First-principles data

| compound | space group | case | method | remark | result |
|---|---|---|---|---|---|
| H interstitial in amorphous In-Ga-O (In:Ga = 1:2) | - | structure 2, 180 atoms per cell | DD-PBE0 + transition-state theory with r2SCAN prefactors | a learned potential made the glass; the activation energy is too high, to judge by measurements | log10 D (cm²/s) at 100 °C, q = +1 -18.6; log10 D (cm²/s) at 200 °C, q = +1 -14.9; log10 D (cm²/s) at 300 °C, q = +1 -12.5; log10 D (cm²/s) at 400 °C, q = +1 -10.8 |
| third transition state in the aqueous cleavage of the Si-Si bond of SiF2-Si on an edge of a ten-atom cage cut from silicon and capped with H, as on a (100) face (a cluster model of silicon) by water | - | 3 further explicit waters, in pure water, associative path; at this point: 2 H transfers | ωB97M-V/SMD//B3LYP-D4 | - | IAO partial charge of the central Si 1.65 e; q_IAO(leaving Si) -0.26 e |
| uncovered (111) face of rhodium | - | surface Rh atom (bonded to 9 Rh, and to O of the adsorbate; 0.1 Å above the adsorbate-free surface's top heavy atom; one of 2 alike) beside intact adsorbed hexafluoroacetylacetone (enol), at a coverage of 1.01/nm² | r2SCAN on r2SCAN+rVV10 geometries | - | ground-state partial charge on Rh from Bader analysis 0.09 e; final-state Bader charge of Rh, including the core-hole charge -0.03 e; max–min spread in initial-state Rh 3d5/2 chemical shifts among like atoms 0.24 eV |
| gaseous TaF3Cl | - | name: chlorotrifluorotantalum | ωB97M-V//ωB97X-D3(BJ) | not checked against measurements | first vertical ionization energy 8.74 eV; adiabatic IP 7.54 eV; vertical electron affinity EA_v 1.06 eV; electron affinity (adiabatic) 2.00 eV; vertical detachment energy of the anion 2.73 eV |
| the reaction CH3C(C)C(C)CH3* → CH3C(C)C(C)CH2* + H* on Ru(10-11) | - | - | harmonic transition-state theory on RPBE//rev-vdW-DF2 | - | log10 of the forward rate coefficient in s⁻¹ at 200 °C 3.4; log10 of the forward rate coefficient in s⁻¹ at 300 °C 5.0; log10 of the forward rate coefficient in s⁻¹ at 400 °C 6.1; log10(k_rev/s⁻¹) at 300 °C, per site at unit coverages 7.4 |
| gaseous GeHCl2 | - | name: dichlorogermyl radical | ωB97X-D3(BJ) | - | ZPE correction 0.270 eV |
| OH⁻-induced splitting of GeH2(OH)-SiH3 (SiGe model cluster) at its Ge–Si bond under aqueous conditions | - | explicit solvation by 3 further H2O, 1 mol dm⁻³ etchant, by an associative mechanism | r2SCAN-D4/SMD//B3LYP-D4 | this method missed its lab check; ωB97M-V's barriers for Ge and SiGe are far above those from measured etch rates | maximum Gibbs energy rise from the reactants or any minimum to a later transition state at 25 °C 90.8 kJ/mol; log₁₀(k_TST/s⁻¹) per bond (25 °C, [etchant] = 1 M) -3.1 |
| Ga vacancy near the interface of Al2O3 on GaN(0001) | - | 6.1 Å deep in GaN from interface 1, the Ga-polar (0001) face of GaN in contact with Al2O3, 4-fold N coordinated | TASK | one site in one model; the same calculation in HSE06 missed its lab check | trap energy E_T − E_V for the 0/-1 transition, with respect to the GaN valence band 0.91 eV; trap energy E_T − E_V for the -1/-2 transition, with respect to the GaN valence band 1.30 eV |
| cubic indium monophosphide | F-43m, #216 | constant hydrostatic P = 8 GPa, tension ∥ [111], other σ_ij relaxed, σ and ε referenced to the state under P alone | RPBE | - | true tensile stress at 15% strain 15.8 GPa; true tensile stress at 17.5% strain 17.5 GPa; true tensile stress at 20% strain 18.6 GPa; true tensile stress at 22.5% strain 19.0 GPa; true tensile stress at 25% strain 19.0 GPa; true tensile stress at 27.5% strain 18.6 GPa |
| H/Si(001)-(2×1) with ε∥ = −3.0% | - | reaction Si3H8(g) + H* → SiH3* + Si2H6(g) (exchange with a surface group; the molecule's Si atom gives one of its own H atoms to the leaving group, and takes the surface's) at a surface Si atom, 2.22 nm² slab cell | r2SCAN+rVV10 | - | Si-Si internuclear distance across the new bond in the optimized product structure 2.33 angstrom; d_Si-H (new bond, final state) 1.49 angstrom |
| Si0.5Ge0.5(100)-(2×1), with one H on each dimer atom, then modified (H replaced by Cl: 6.5 per nm²) | - | recoil ejection of Cl from the surface, T = 0 K, cell area A = 1.22 nm², outward recoil ⊥ surface, outermost Cl bound to 1 surface Ge | r²SCAN | - | Cl–Ge bond length to the surface before the recoil 2.17 angstrom; QTAIM charge of the kicked Cl atom prior to the kick -0.51 e |
| CH3/Ti5Si3(0001), Si/Ti-terminated surface | - | simulation cell of 1.44 nm² in the surface plane | optB88-vdW//rev-vdW-DF2 | not checked against measurements; the program warned about an electronic state | average adsorption energy per adsorbate at a coverage of 0.7 nm⁻² (negative if bound) -3.12 eV |